First-principles data

1. IrTe2 (P-3m1): r2SCAN+D4 exfoliation energy 45.3 meV/Å², exfoliation energy without the dispersion term 26.9 meV/Å²
2. B2S2O9 (C2, no. 5): r2SCAN+rVV10 exfoliation energy 14.9 meV/Å², exfoliation energy without the dispersion term 1.7 meV/Å²
3. 2H-NbTe2: r2SCAN+rVV10 exfoliation energy 22.1 meV/Å², exfoliation energy without the dispersion term 4 meV/Å²
4. In3Se4 (R-3m, no. 166): r2SCAN+rVV10 exfoliation energy 18.2 meV/Å², exfoliation energy without the dispersion term 3.3 meV/Å²